DFT results

| compound | case | functional | remark | integrated spin density summed over all C sites [electrons] | integrated spin density summed over all Co sites [electrons] | integrated spin density summed over all Si sites [electrons] |
|---|---|---|---|---|---|---|
| 4H-SiC | Co_i center, 4H polytype, charge state 0, S = 1/2, approximately Cs symmetry | r²SCAN on HSE06 geometries | this charge is never the stable one | 0.24 | 0.74 | 0.02 |